{"formula": "Ba₃SrNb₂O₉", "sg": "No. 164", "case": "+1.2% axial strain in the [112̄0] direction", "xc": "DFT-r2SCAN", "orientationally averaged effective hole mass (harmonic average) [mₑ]": 1.844, "elastic strain energy [meV atom⁻¹]": 0.947, "uniaxial normal stress (compression negative) [GPa]": 1.800}